Calculated properties

C1b MnAuSn(1 1 0) slab, MnAuSn-terminated, with MnAuSn beneath | r2SCAN | directionally averaged tensile surface stress 1.1 N/m
potassium thallium oxide KTlO2 (space group R-3m, rhombohedral), (21-34) slab, KTlO2-terminated, with KTlO2 beneath | r2SCAN | directionally averaged tensile surface stress 1.2 N/m
TaW7 (space group Im-3m), (211) surface, ending in half a plane of W over TaW3 | r2SCAN | directionally averaged tensile surface stress 3.6 N/m
SrIr2GaSi (space group P4/nmm), (112) surface, ending in Si over Ir | r2SCAN | directionally averaged tensile surface stress 1.7 N/m
niobium iron antimonide NbFeSb (space group F-43m, cubic), (1 0 0) slab, terminated by half a layer of Fe, with NbSb beneath | r2SCAN | directionally averaged tensile surface stress 0.9 N/m
La-Y-Ni-Zn compound LaY2Ni4Zn2 (space group C2/m, monoclinic), (0 0 1) slab, Y-terminated, with Ni beneath | r2SCAN | directionally averaged tensile surface stress 0.6 N/m
Sc-Pt-Zn compound ScPtZn2 (space group Pmmn, orthorhombic), (0 2 1) slab, PtZn-terminated, with ScZn beneath | r2SCAN | directionally averaged tensile surface stress 1.0 N/m
AgTaO(SeO3)2 (space group Cmcm), (310) surface, ending in OSe (out of O2Se) over 2 O, half a plane of Ag, Se, 2 O, O (out of O2Se) and Ta2O2 | r2SCAN+rVV10 | directionally averaged tensile surface stress 0.1 N/m
magnesium zinc rhodium oxide MgZnRhO4 (space group Imma, orthorhombic), (1 0 1) slab, terminated by half a layer of Mg, with Zn beneath | r2SCAN | directionally averaged tensile surface stress -1.4 N/m
AgBSe2(0 1 0) slab (space group C2/c, monoclinic), terminated by 2 Se, with Ag beneath | r2SCAN+rVV10 | directionally averaged tensile surface stress 0.5 N/m
manganese aluminum silicide MnAl2Si (space group P63/mmc, hexagonal), (10-10) slab, terminated by half a layer of Si, with MnAl2 beneath | r2SCAN | directionally averaged tensile surface stress 1.7 N/m
Ba-Pb compound BaPb (space group Cmcm, orthorhombic), (0 0 1) slab, BaPb-terminated, with BaPb beneath | r2SCAN | directionally averaged tensile surface stress 0.9 N/m
3R-La2Ni7(0001) slab, terminated by half a layer of Ni, with La beneath | r2SCAN | directionally averaged tensile surface stress 3.4 N/m
magnesium manganese germanide MgMnGe (space group P4/nmm, tetragonal), (1 0 1) slab, Mg-terminated, with Mn beneath | r2SCAN | directionally averaged tensile surface stress -0.5 N/m
Zn2OSe (space group I-42d), (102) surface, ending in Zn over Zn2O2Se2 | r2SCAN | directionally averaged tensile surface stress 0.0 N/m
Y-Ag compound YAg2 (space group I4/mmm, tetragonal), (1 0 1) slab, Ag-terminated, with Y beneath | r2SCAN | directionally averaged tensile surface stress 0.0 N/m
La-Sn compound La3Sn7 (space group Cmmm, orthorhombic), (1 5 1) slab, LaSn-terminated, with 2 Sn, LaSn and 2 Sn beneath | r2SCAN | directionally averaged tensile surface stress 0.4 N/m
Ti-Rh-In compound TiRh4In3 (space group I4/mmm, tetragonal), (1 0 1) slab, terminated by half a layer of In, with Rh beneath | r2SCAN | directionally averaged tensile surface stress 3.5 N/m
potassium lead oxide K2PbO2 (space group P-1, triclinic), (0 1 -1) slab, terminated by 2 K, with K2PbO3 beneath | r2SCAN | directionally averaged tensile surface stress 0.3 N/m
L12 TaIr3(1 0 0) slab (space group Pm-3m, cubic), terminated by half a layer of Ir, with TaIr beneath | r2SCAN | directionally averaged tensile surface stress 2.5 N/m
copper mercury gallium selenide CuHg2GaSe4 (space group I-42m, tetragonal), (1 0 1) slab, terminated by half a layer of Cu, with Se beneath | r2SCAN+rVV10 | directionally averaged tensile surface stress 0.0 N/m
Ti4SiN3(10-10) slab (space group P63/mmc, hexagonal), terminated by Si (out of Ti2SiN2), with 2 Ti (out of Ti4N2), 2 N (out of Ti2SiN2), Ti2Si (out of Ti2SiN2), Ti2N2 (out of Ti4N2), Ti2N2 (out of Ti2SiN2) and Ti2SiN2 beneath | r2SCAN | directionally averaged tensile surface stress 2.3 N/m
Ca2Fe2Si2C(0 0 1) slab (space group C2/m, monoclinic), Ca-terminated, with Si beneath | r2SCAN | directionally averaged tensile surface stress 0.0 N/m
V3SiC (space group Cmcm), (130) surface, ending in Si over V | r2SCAN | directionally averaged tensile surface stress 2.5 N/m
LaMgGa (space group P-62m), (10-10) surface, ending in La over Ga | r2SCAN | directionally averaged tensile surface stress 1.0 N/m
hcp Ho (space group P63/mmc), (10-10) surface, ending in Ho over Ho | r2SCAN | directionally averaged tensile surface stress 0.8 N/m
Ta-Ag-Au compound TaAgAu (space group P4/nmm, tetragonal), (1 0 0) slab, TaAgAu-terminated, with TaAgAu beneath | r2SCAN | directionally averaged tensile surface stress 1.5 N/m
pyrite CuS2(1 1 0) slab, S-terminated, with Cu2S2 beneath | r2SCAN | directionally averaged tensile surface stress 0.9 N/m
C15 SrIr2(1 1 1) slab, terminated by half a layer of Ir, with Sr beneath | r2SCAN | directionally averaged tensile surface stress 1.5 N/m
Chevrel phase CaMo6S8(10-11) slab, terminated by half a layer of Ca, with S beneath | r2SCAN | directionally averaged tensile surface stress -1.0 N/m
KZn(HPO4)(H2PO4)·H2O(1 1 0) slab (space group P-1, triclinic), terminated by H (out of HO), with H (out of HO), O (out of HO), K, O (out of HO) and H2PO beneath | r2SCAN | directionally averaged tensile surface stress 0.2 N/m
tetragonal SrCuO2(1 0 1) slab, terminated by half a layer of O, with SrCuO beneath | r2SCAN | directionally averaged tensile surface stress 0.3 N/m